Calculated properties

| Formula | Method | Remark | Result |
|---|---|---|---|
| V2B3(111) on a SnSe2(0001) substrate | r2SCAN+rVV10 with HSE06 band edges | this method failed a lab check: a barrier's change between two metals on one substrate | Ec − EF at the interface 0.168 eV; EF − Ev at the interface 1.10 eV |
| ZrN(100) on a BP(100) substrate | r2SCAN+rVV10 with HSE06 band edges | this method failed a lab check: a barrier's change between two metals on one substrate | Ec − EF at the interface 1.21 eV; EF − Ev at the interface 0.743 eV |
| PtSi/AlP(001) metal-semiconductor junction | r2SCAN with HSE06 band edges | this method failed a lab check: a barrier's change between two contacts on one III–V crystal; this method failed a lab check: a barrier's change between two nitrides or other such compounds on Si or Ge | Ec − EF at the interface 0.926 eV; EF − Ev at the interface 1.33 eV |
| Mo(110)/Nb2O5(110) interface | r2SCAN+rVV10 with HSE06 band edges | - | Ec − EF at the interface 0.405 eV |
| Au(100) on a BaPbO3(121) substrate | r2SCAN+rVV10 with HSE06 band edges | this method failed a lab check: a barrier's change between two metals on one substrate | Ec − EF at the interface -0.912 eV; EF − Ev at the interface 1.43 eV |
| Cmcm TaB(010) on Fm-3m ScN(100) | r2SCAN+rVV10 with HSE06 band edges | this method failed a lab check: a barrier's change between two metals on one substrate | Ec − EF at the interface 0.187 eV; EF − Ev at the interface 0.737 eV |
| 1L WSi2N4 supported on Pt(100) | r2SCAN+rVV10 with HSE06 band edges | this method failed a lab check: a barrier's change between two contacts, against spectra | Ec − EF at the interface 1.88 eV; EF − Ev at the interface 0.814 eV |
| NiAs on InGaP2(110) | r2SCAN with HSE06 band edges | this method failed a lab check: a barrier's change between two contacts on one III–V crystal; this method failed a lab check: a barrier's change between two nitrides or other such compounds on Si or Ge | Ec − EF at the interface 0.806 eV; EF − Ev at the interface 0.927 eV |